At the r²SCAN+rVV10 level, Cl at the S position (4-fold site) in BaCo₂S₃ [Cmcm] (1 in 12) (remark: doubtful) shows a density of states within about 0.4 eV of the Fermi level of 0.462 states/eV per atom, a spin polarisation near the Fermi level of -18.18 % and a net spin moment of the cell of 17.31 μB. At the r²SCAN+rVV10 level, V₅CoPt₄ (110) [P4/mmm] (5.6 Å film) shows a work function of 4.82 eV. At the r2SCAN level, a neutral Rh vacancy (site 1 of 3) in La2HfRh4Ge3 [P-4m2] (30-atom cell, from the pure elements) shows a formation energy of 2.07 eV. At the HSE06 level, V₂Ti₂O₇ (010) [P1̄] (15.0 Å film) (remark: doubtful: the cells may be in different spin or electronic states, so their differences needn't come from the stated change) shows a calculated band gap of 1.94 eV. At the HSE06 level, Cl at the S position (site 2 of 3) in ordered PbS₀.₈₇₅Se₀.₁₂₅ [Cmmm] (1 in 14) (remark: doubtful) shows a substitution energy of -0.03 eV. At the r2SCAN level, Sb at the S position (next to 1 Ag, 1 Ge and 2 Rh) in AgRhGeS₄ [Imma] (1 in 16) shows a lattice constant a of 7.251 Å, a lattice constant b of 7.363 Å, a lattice constant c of 10.14 Å, a mean distance from the doped site to its 4 nearest neighbours of 2.610 Å and a change in volume per atom of 2.725 %. At the PBEsol level, NaBa3SrTa3O12 [R-3m] shows a highest zone-centre vibration of the computed cell of 828.4 cm⁻¹. According to HSE06, Cd substituting for In (site 8 of 8) in In8PAs6Sb [Cm] (1 in 16) has a calculated widest gap near the Fermi level of 0.203 eV and a calculated gap between filled and empty levels of 0.000 eV. According to HISS, SrPbCdO₂Cl₂ [Cm] has a calculated widest gap near the Fermi level of 4.437 eV and a calculated gap between filled and empty levels of 4.437 eV. At the HSE06 level, Pd substituting for Ni (site 2 of 2) in TiNi3Si8 [R-3m] (1 in 12) shows a density of states within about 0.4 eV of the Fermi level of 0.301 states/eV per atom. According to PBEsol, MgYPt₄Al₂ (112̄0) [R3̄m] (6.4 Å film) has a work function of 4.29 eV. At the HSE06 level, Mo at the Zr position (site 2 of 2) in SrHfZr₂N₄ [R3m] (1 in 8) shows a density of states within about 0.4 eV of the Fermi level of 0.180 states/eV per atom. According to WC, TiMoAl₂ (100) [Imm2] (12.2 Å film) has a calculated band gap of 0.00 eV. At the PET-OMAD-S+D3(BJ) (machine-learned potential) level, AgAl2In3Se8 [P-4] shows a transverse speed of sound in a polycrystal of 1.929 km/s and an elastic Debye temperature of 220.1 K. At the HSE06 level, S at the Te position in Pd₃Te₄ [Fd3̄m] (3.12% S) shows a density of states within about 0.4 eV of the Fermi level of 0.425 states/eV per atom. According to r2SCAN, InSnI₃ (110) [C2/m] (8.6 Å film) has a surface energy of 0.10 J/m². At the rVV10 level, Cl at the S position (site 2 of 10) in Hf₂Zr₂VS₁₀ [P3m1] (1 in 30) (remark: doubtful: the moment doesn't fit the electron count, so bands are partly filled on this k-mesh) shows a net spin moment of the cell of 2.748 μB and a largest spin moment on one atom of 1.183 μB. At the HSE06 level, YRuSn₃ [I4mm] (remark: doubtful: it includes the strain energy of another functional's geometry) shows a formation energy of -0.39 eV per atom. According to r2SCAN, Si at the Al position (6-fold site) in Cu₂Al₃ [P3̄m1] (1 in 18) has a substitution energy of 1.05 eV. According to LDA, P substituting for Se in a sheet of ZrSn2Se6 (1 in 24) has a work function of 5.99 eV. At the SevenNet-0+D3(BJ) (machine-learned potential) level, ordered Mg₀.₅Cd₀.₅O (010) [Pmmn] (9.0 Å film) shows a surface energy of 0.95 J/m². According to r²SCAN+rVV10, CoC4N6 [Pnnm] has a calculated widest gap near the Fermi level of 1.414 eV and a calculated gap between filled and empty levels of 1.414 eV. At the PBEsol level, C at the P position in ordered In₀.₅Al₀.₅P₀.₅As₀.₅ [P4̄m2] (1 in 8) shows a calculated widest gap near the Fermi level of 0.985 eV and a calculated gap between filled and empty levels of 0.000 eV. At the PBEsol level, InSnBi (100) [I4mm] (7.2 Å film) shows a work function of 3.86 eV.